r2SCAN run on La2Ti2O7 (P21, No. 4) finished: highest longitudinal piezoelectric stress constant = 4.34 C m⁻², d_33,max = 22.5 pC/N, piezoelectric voltage coefficient g_33 along the direction of its maximum = 40.5 mV m/N, maximum shear-mode piezoelectric charge coefficient = 22.1 pC/N, d_h = 12.6 pC/N, largest squared coupling factor of the longitudinal thickness mode = 14.9 %
PBEsol run on NaBa4Be2Zr2B6O18ICl2 (P42nm, No. 102) finished: highest longitudinal piezoelectric stress constant = 1.53 C m⁻², d_33,max = 20.4 pC/N, piezoelectric voltage coefficient g_33 along the direction of its maximum = 157.0 mV m/N, maximum shear-mode piezoelectric charge coefficient = 21.4 pC/N, d_h = 8.9 pC/N, largest squared coupling factor of the longitudinal thickness mode = 20.3 %
r2SCAN run on La3YGa4O12 (R3c) finished: highest longitudinal piezoelectric stress constant = 3.02 C m⁻², d_33,max = 11.5 pC/N, piezoelectric voltage coefficient g_33 along the direction of its maximum = 28.1 mV m/N, maximum shear-mode piezoelectric charge coefficient = 8.9 pC/N, d_h = 9.9 pC/N, largest squared coupling factor of the longitudinal thickness mode = 8.1 %
r2SCAN run on Ba2Zn5O7 (Cmc21) finished: highest longitudinal piezoelectric stress constant = 2.69 C m⁻², d_33,max = 71.0 pC/N, piezoelectric voltage coefficient g_33 along the direction of its maximum = 219.2 mV m/N, maximum shear-mode piezoelectric charge coefficient = 76.5 pC/N, d_h = 34.4 pC/N, largest squared coupling factor of the longitudinal thickness mode = 41.2 %
PBEsol run on ZnHfN2 (Pmc21, No. 26) finished: highest longitudinal piezoelectric stress constant = 1.77 C m⁻², d_33,max = 29.4 pC/N, piezoelectric voltage coefficient g_33 along the direction of its maximum = 160.3 mV m/N, maximum shear-mode piezoelectric charge coefficient = 35.7 pC/N, d_h = 6.4 pC/N, largest squared coupling factor of the longitudinal thickness mode = 13.8 %
PBEsol+U run on KBa7Fe2Ti3Nb3O24 (R3m, No. 160) finished: highest longitudinal piezoelectric stress constant = 7.82 C m⁻², d_33,max = 45.6 pC/N, piezoelectric voltage coefficient g_33 along the direction of its maximum = 28.0 mV m/N, maximum shear-mode piezoelectric charge coefficient = 82.8 pC/N, d_h = 32.1 pC/N, largest squared coupling factor of the longitudinal thickness mode = 17.5 %
r2SCAN+U run on Bi3Fe2GaO9 (Cc, No. 9) finished: highest longitudinal piezoelectric stress constant = 5.06 C m⁻², d_33,max = 114.1 pC/N, maximum shear-mode piezoelectric charge coefficient = 222.4 pC/N, d_h = 29.4 pC/N, largest transverse piezoelectric stress coefficient e31,f of a film clamped in plane = 6.79 C m⁻²
PBEsol+U run on Rb2Ba2FeNb3O12 (R3m, No. 160) finished: highest longitudinal piezoelectric stress constant = 12.02 C m⁻², d_33,max = 93.1 pC/N, piezoelectric voltage coefficient g_33 along the direction of its maximum = 30.1 mV m/N, maximum shear-mode piezoelectric charge coefficient = 175.1 pC/N, d_h = 42.9 pC/N, largest squared coupling factor of the longitudinal thickness mode = 27.0 %
r2SCAN+U run on MgNiP2O7 (P1) finished: highest longitudinal piezoelectric stress constant = 0.83 C m⁻², d_33,max = 9.2 pC/N, maximum shear-mode piezoelectric charge coefficient = 18.4 pC/N, d_h = 1.8 pC/N, largest transverse piezoelectric stress coefficient e31,f of a film clamped in plane = 1.20 C m⁻²
PBEsol run on rhombohedral BaTiO3 (R3m, No. 160) finished: highest longitudinal piezoelectric stress constant = 7.49 C m⁻², d_33,max = 151.5 pC/N, piezoelectric voltage coefficient g_33 along the direction of its maximum = 90.1 mV m/N, maximum shear-mode piezoelectric charge coefficient = 302.6 pC/N, d_h = 27.1 pC/N, largest squared coupling factor of the longitudinal thickness mode = 43.3 %
r2SCAN run on Zn3SiO5 (P21) finished: highest longitudinal piezoelectric stress constant = 0.89 C m⁻², d_33,max = 9.0 pC/N, piezoelectric voltage coefficient g_33 along the direction of its maximum = 123.1 mV m/N, maximum shear-mode piezoelectric charge coefficient = 13.4 pC/N, d_h = 1.2 pC/N, largest squared coupling factor of the longitudinal thickness mode = 7.3 %
r2SCAN run on Mg4Al11Ge4BN20 (P1, No. 1) finished: highest longitudinal piezoelectric stress constant = 1.36 C m⁻², d_33,max = 5.1 pC/N, piezoelectric voltage coefficient g_33 along the direction of its maximum = 55.6 mV m/N, maximum shear-mode piezoelectric charge coefficient = 7.2 pC/N, d_h = 0.9 pC/N, largest squared coupling factor of the longitudinal thickness mode = 5.9 %
PBEsol run on Na3PO4 (Pmn21, No. 31) finished: highest longitudinal piezoelectric stress constant = 0.58 C m⁻², d_33,max = 11.6 pC/N, piezoelectric voltage coefficient g_33 along the direction of its maximum = 212.8 mV m/N, maximum shear-mode piezoelectric charge coefficient = 17.1 pC/N, d_h = 0.2 pC/N, largest squared coupling factor of the longitudinal thickness mode = 8.1 %
r2SCAN run on CaMg5Ta2O2N6 (Pc, No. 7) finished: highest longitudinal piezoelectric stress constant = 5.47 C m⁻², d_33,max = 63.2 pC/N, piezoelectric voltage coefficient g_33 along the direction of its maximum = 134.4 mV m/N, maximum shear-mode piezoelectric charge coefficient = 121.9 pC/N, d_h = 11.0 pC/N, largest squared coupling factor of the longitudinal thickness mode = 34.2 %
r2SCAN run on Ba9La2Ti12O36 (P3m1, No. 156) finished: highest longitudinal piezoelectric stress constant = 8.89 C m⁻², d_33,max = 215.5 pC/N, piezoelectric voltage coefficient g_33 along the direction of its maximum = 81.3 mV m/N, maximum shear-mode piezoelectric charge coefficient = 437.7 pC/N, d_h = 32.5 pC/N, largest squared coupling factor of the longitudinal thickness mode = 44.9 %
r2SCAN run on Rb6BaSnNb6O21 (R3, No. 146) finished: highest longitudinal piezoelectric stress constant = 6.86 C m⁻², d_33,max = 186.6 pC/N, piezoelectric voltage coefficient g_33 along the direction of its maximum = 112.8 mV m/N, maximum shear-mode piezoelectric charge coefficient = 371.1 pC/N, d_h = 24.1 pC/N, largest squared coupling factor of the longitudinal thickness mode = 52.4 %
r2SCAN+U run on LiCr(TeO3)2 (P3, No. 143) finished: highest longitudinal piezoelectric stress constant = 1.32 C m⁻², d_33,max = 46.4 pC/N, maximum shear-mode piezoelectric charge coefficient = 102.8 pC/N, d_h = 20.0 pC/N, lowest eigenvalue of the piezoelectric strain tensor d_3jk (field along polar axis 3) = 4.2 pC/N, largest transverse piezoelectric stress coefficient e31,f of a film clamped in plane = 1.31 C m⁻²
PBEsol run on Cs3B7O12 (R3m, No. 160) finished: highest longitudinal piezoelectric stress constant = 0.85 C m⁻², d_h = 6.3 pC/N, largest squared coupling factor of the longitudinal thickness mode = 10.0 %, lowest eigenvalue of the piezoelectric strain tensor d_3jk (field along polar axis 3) = -1.0 pC/N